Simulation summary

barium metagermanate in P6_3mc by DFT-LDA → directional harmonic mean hole mass ⟨1/m_h*⟩⁻¹ 2.119 m0
NaAgSe in I4/mmm by LAK (remark: doubtful: the cell isn't fully relaxed) → directional harmonic mean hole mass ⟨1/m_h*⟩⁻¹ 1.049 m0